Calculated properties

Al4 C2 S1 Se1 (No. 82), +3.6% shear deformation between [100] and [001]
functional: r2SCAN
total (electronic + ionic) dielectric constant: 10.4

Li2Si (R-3m)
functional: HSE06
formation energy: -0.21 eV atom⁻¹

K2Li2PtO4 (C2/m)
functional: mBJ
computed bandgap: 2.30 eV

TiAg2Al (Fm-3m)
functional: MACE-MPA-0 (machine-learned potential)
remark: without LO-TO splitting
highest phonon wavenumber at q = 0 (without LO–TO splitting): 235 cm^-1